Q: What does r²SCAN ΔSCF give for a substitutional O impurity at the S site complexed with a substitutional Ta impurity at the Mo site in molybdenite (MoS2) (P6_3/mmc) (2H polytype, at the measured lattice, charge -1, atom: Mo with 1 O at 2.08 Å and 5 S at 2.39 to 2.42 Å, 2.1 Å from the defect) (remark: such values missed their lab check, which had only other elements)?
A: The Mo 3d core-level binding energy shift from the defect-free crystal is -0.28 eV, the initial-state component of the molybdenum 3d XPS chemical shift, referenced to the defect-free host is -0.27 eV and the final-state relaxation contribution to the Mo 3d BE shift from the perfect-lattice value is -0.01 eV.